DFT results

- TlInP₂Se₆ [P-1]: r2SCAN+rVV10 bulk over shear modulus 1.78, longitudinal sound speed 2.72 km/s, transverse sound speed 1.54 km/s, mean sound speed 1.71 km/s, Debye temperature 171 K, minimum lattice thermal conductivity 0.36 W/(m K)
- Sc₂ZrCu₉ [R-3m]: r2SCAN (remark: metallic, and in good metals electrons carry most of the heat) bulk over shear modulus 2.90, longitudinal sound speed 5.15 km/s, transverse sound speed 2.50 km/s, mean sound speed 2.81 km/s, Debye temperature 346 K, minimum lattice thermal conductivity 0.97 W/(m K)
- Ag2HfS3 [Cmce]: r2SCAN bulk over shear modulus 3.45, longitudinal sound speed 4.00 km/s, transverse sound speed 1.83 km/s, mean sound speed 2.06 km/s, Debye temperature 225 K, minimum lattice thermal conductivity 0.57 W/(m K)
- Pb₄Os₆O₁₉ [I23]: r2SCAN bulk over shear modulus 2.62, longitudinal sound speed 4.57 km/s, transverse sound speed 2.30 km/s, mean sound speed 2.58 km/s, Debye temperature 322 K, minimum lattice thermal conductivity 0.90 W/(m K)
- La2Pd3Zn4Sn [P-4m2]: r2SCAN (remark: metallic, and in good metals electrons carry most of the heat) bulk over shear modulus 4.89, longitudinal sound speed 3.83 km/s, transverse sound speed 1.53 km/s, mean sound speed 1.74 km/s, Debye temperature 190 K, minimum lattice thermal conductivity 0.52 W/(m K)
- MoO₃ [P6₃/m]: r2SCAN bulk over shear modulus 1.49, longitudinal sound speed 4.47 km/s, transverse sound speed 2.66 km/s, mean sound speed 2.95 km/s, Debye temperature 353 K, minimum lattice thermal conductivity 0.88 W/(m K); vs expt.: MoO3 (Pnma): Debye temperature = 340 K (calorimetric, specific heat)
- La2O3 [R-3c]: r2SCAN bulk over shear modulus 2.55, longitudinal sound speed 5.13 km/s, transverse sound speed 2.60 km/s, mean sound speed 2.92 km/s, Debye temperature 334 K, minimum lattice thermal conductivity 0.85 W/(m K); vs expt.: La2O3 (P-3m1): Debye temperature = 433 K
- Ba3In9Bi2 [Immm]: r2SCAN (remark: metallic, and in good metals electrons carry most of the heat) bulk over shear modulus 2.39, longitudinal sound speed 2.90 km/s, transverse sound speed 1.50 km/s, mean sound speed 1.68 km/s, Debye temperature 158 K, minimum lattice thermal conductivity 0.33 W/(m K)
- LaGaTe2 [P21/m]: r2SCAN+rVV10 bulk over shear modulus 1.54, longitudinal sound speed 3.80 km/s, transverse sound speed 2.24 km/s, mean sound speed 2.48 km/s, Debye temperature 240 K, minimum lattice thermal conductivity 0.48 W/(m K)
- Li6CoCl8 [Fm-3m]: r2SCAN+U bulk over shear modulus 1.53, longitudinal sound speed 4.93 km/s, transverse sound speed 2.92 km/s, mean sound speed 3.23 km/s, Debye temperature 368 K, minimum lattice thermal conductivity 0.88 W/(m K)
- Zr₄AgIn₅ [P4/mmm]: r2SCAN (remark: metallic, and in good metals electrons carry most of the heat) bulk over shear modulus 2.13, longitudinal sound speed 4.41 km/s, transverse sound speed 2.37 km/s, mean sound speed 2.65 km/s, Debye temperature 284 K, minimum lattice thermal conductivity 0.66 W/(m K)
- Ca₂NiPt₃Ge₄ [P-4m2]: r2SCAN (remark: metallic, and in good metals electrons carry most of the heat) bulk over shear modulus 4.04, longitudinal sound speed 4.09 km/s, transverse sound speed 1.77 km/s, mean sound speed 2.00 km/s, Debye temperature 226 K, minimum lattice thermal conductivity 0.61 W/(m K)
- Pd3Ag2Au6 [C2/m]: r2SCAN (remark: metallic, and in good metals electrons carry most of the heat) bulk over shear modulus 3.93, longitudinal sound speed 3.63 km/s, transverse sound speed 1.58 km/s, mean sound speed 1.79 km/s, Debye temperature 208 K, minimum lattice thermal conductivity 0.58 W/(m K)
- La₅CuZn₄ [P4/mmm]: r2SCAN (remark: metallic, and in good metals electrons carry most of the heat) bulk over shear modulus 2.03, longitudinal sound speed 3.59 km/s, transverse sound speed 1.96 km/s, mean sound speed 2.18 km/s, Debye temperature 219 K, minimum lattice thermal conductivity 0.48 W/(m K)
- Ti₈MnGa₂ [Immm]: r2SCAN (remark: metallic, and in good metals electrons carry most of the heat) bulk over shear modulus 1.66, longitudinal sound speed 6.00 km/s, transverse sound speed 3.47 km/s, mean sound speed 3.85 km/s, Debye temperature 453 K, minimum lattice thermal conductivity 1.1 W/(m K)
- TiSnO4 [I-4m2]: r2SCAN bulk over shear modulus 3.62, longitudinal sound speed 7.11 km/s, transverse sound speed 3.19 km/s, mean sound speed 3.60 km/s, Debye temperature 461 K, minimum lattice thermal conductivity 1.4 W/(m K)
- BaCa₂MgSi₂O₈ [P-3m1]: r2SCAN bulk over shear modulus 1.80, longitudinal sound speed 7.03 km/s, transverse sound speed 3.97 km/s, mean sound speed 4.42 km/s, Debye temperature 569 K, minimum lattice thermal conductivity 1.6 W/(m K)
- HfTaMo [Imma]: r2SCAN (remark: metallic, and in good metals electrons carry most of the heat) bulk over shear modulus 2.90, longitudinal sound speed 4.49 km/s, transverse sound speed 2.18 km/s, mean sound speed 2.45 km/s, Debye temperature 275 K, minimum lattice thermal conductivity 0.70 W/(m K)
- Sc₄Ni₃Zn [P4/mmm]: r2SCAN (remark: metallic, and in good metals electrons carry most of the heat) bulk over shear modulus 2.38, longitudinal sound speed 5.56 km/s, transverse sound speed 2.89 km/s, mean sound speed 3.23 km/s, Debye temperature 380 K, minimum lattice thermal conductivity 0.98 W/(m K)
- Ti₄GeC₂As [P-6m2]: r2SCAN (remark: metallic, and in good metals electrons carry most of the heat) bulk over shear modulus 1.50, longitudinal sound speed 7.56 km/s, transverse sound speed 4.49 km/s, mean sound speed 4.97 km/s, Debye temperature 624 K, minimum lattice thermal conductivity 1.6 W/(m K)
- BaCo(SO₄)₂ [P-1]: r2SCAN+U bulk over shear modulus 1.92, longitudinal sound speed 4.85 km/s, transverse sound speed 2.69 km/s, mean sound speed 3.00 km/s, Debye temperature 371 K, minimum lattice thermal conductivity 0.98 W/(m K)
- C-type CrP₃O₉: r2SCAN+U bulk over shear modulus 1.15, longitudinal sound speed 6.64 km/s, transverse sound speed 4.21 km/s, mean sound speed 4.63 km/s, Debye temperature 604 K, minimum lattice thermal conductivity 1.6 W/(m K)
- YFeRuB₂ [I-4m2]: r2SCAN (remark: metallic, and in good metals electrons carry most of the heat) bulk over shear modulus 1.19, longitudinal sound speed 5.47 km/s, transverse sound speed 3.44 km/s, mean sound speed 3.79 km/s, Debye temperature 479 K, minimum lattice thermal conductivity 1.2 W/(m K)
- Co₃(C₂O₄)(SeO₃)₂ [C2/m]: r2SCAN+U bulk over shear modulus 2.52, longitudinal sound speed 5.19 km/s, transverse sound speed 2.64 km/s, mean sound speed 2.96 km/s, Debye temperature 382 K, minimum lattice thermal conductivity 1.1 W/(m K)
- Cs3GeS3 [C2/m]: r2SCAN+rVV10 bulk over shear modulus 1.83, longitudinal sound speed 3.10 km/s, transverse sound speed 1.74 km/s, mean sound speed 1.94 km/s, Debye temperature 177 K, minimum lattice thermal conductivity 0.35 W/(m K)
- defect chalcopyrite HgGa₂Te₄: r2SCAN+rVV10 bulk over shear modulus 1.81, longitudinal sound speed 3.04 km/s, transverse sound speed 1.72 km/s, mean sound speed 1.91 km/s, Debye temperature 179 K, minimum lattice thermal conductivity 0.36 W/(m K)
- Y₂IrGe [P2₁/m]: r2SCAN (remark: metallic, and in good metals electrons carry most of the heat) bulk over shear modulus 3.13, longitudinal sound speed 4.08 km/s, transverse sound speed 1.93 km/s, mean sound speed 2.17 km/s, Debye temperature 229 K, minimum lattice thermal conductivity 0.56 W/(m K)
- LiAgIn₂Se₄ [I-4]: r2SCAN+rVV10 bulk over shear modulus 3.17, longitudinal sound speed 3.45 km/s, transverse sound speed 1.63 km/s, mean sound speed 1.83 km/s, Debye temperature 182 K, minimum lattice thermal conductivity 0.42 W/(m K)
- SrPd(PO₄)₂ [P-3]: r2SCAN bulk over shear modulus 1.46, longitudinal sound speed 5.42 km/s, transverse sound speed 3.24 km/s, mean sound speed 3.59 km/s, Debye temperature 466 K, minimum lattice thermal conductivity 1.3 W/(m K)
- NbVSi4 [P2]: r2SCAN (remark: metallic, and in good metals electrons carry most of the heat) bulk over shear modulus 1.20, longitudinal sound speed 8.62 km/s, transverse sound speed 5.41 km/s, mean sound speed 5.96 km/s, Debye temperature 743 K, minimum lattice thermal conductivity 1.9 W/(m K)
- NaFeNbSe₃ [P2₁/m]: r2SCAN bulk over shear modulus 1.76, longitudinal sound speed 3.73 km/s, transverse sound speed 2.12 km/s, mean sound speed 2.36 km/s, Debye temperature 254 K, minimum lattice thermal conductivity 0.58 W/(m K)
- Y₃Ni₈Ag [R3m]: r2SCAN (remark: metallic, and in good metals electrons carry most of the heat) bulk over shear modulus 2.35, longitudinal sound speed 5.12 km/s, transverse sound speed 2.67 km/s, mean sound speed 2.98 km/s, Debye temperature 364 K, minimum lattice thermal conductivity 0.98 W/(m K)